## Bi-IV (Cmce)
mBEEF results
DOS near E$_{F}$ (about ±0.2 eV): 0.525 states/eV per atom

## Co5 Ir2 (R$\bar{3}$m)
DFT-PBEsol results
remark: doubtful
DOS near E$_{F}$ (about ±0.2 eV): 1.350 states/eV per atom

## Ir2 Ru1 Si2 (P$\bar{3}$m1)
TM results
DOS near E$_{F}$ (about ±0.2 eV): 0.540 states/eV per atom

## Sc3GeN (Pm-3m), at 12 GPa
r²SCAN+SOC results
DOS near E$_{F}$ (about ±0.2 eV): 0.499 states/eV per atom

## Al3 Cu1 Ni1 Pt1 (Pmm2), external pressure of 2.5 GPa
DFT-PBEsol results
DOS near E$_{F}$ (about ±0.2 eV): 0.425 states/eV per atom

## Li1 Mo1 O1 P1 (Pmma), under biaxial strain of -2.4% in the (100) plane
vdW-DF2 results
remark: doubtful: the k-mesh, or the interpolation on it, may be too coarse
DOS near E$_{F}$ (about ±0.2 eV): 0.652 states/eV per atom

## Al1 In1 N1 Sb1 (P2$_{1}$/m)
DFT (LDA) results
DOS near E$_{F}$ (about ±0.2 eV): 0.189 states/eV per atom

## Ag1 Cu5 Ni2 (I4/mmm)
AM05+SOC results
DOS near E$_{F}$ (about ±0.2 eV): 0.598 states/eV per atom

## Co2AgNi5 (P2), -0.75% biaxial strain in the (001) plane
WC results
DOS near E$_{F}$ (about ±0.2 eV): 1.252 states/eV per atom
spin polarisation in the vicinity of the Fermi level: -72.80 %
largest atomic spin magnetic moment: 1.762 μB

## Al2 C3 Zr5 (R$\bar{3}$m)
DFT (LDA) results
DOS near E$_{F}$ (about ±0.2 eV): 0.301 states/eV per atom

## Pd1 S1 (P6$_{3}$/mmc), under biaxial strain of +2% in the (0001) plane
DFT-r2SCAN results
DOS near E$_{F}$ (about ±0.2 eV): 0.523 states/eV per atom
elastic strain energy: 6.501 meV/atom
mean biaxial stress (tension positive): 3.234 GPa

## Mg1 Pd3 (Pmmn)
LAK results
DOS near E$_{F}$ (about ±0.2 eV): 0.583 states/eV per atom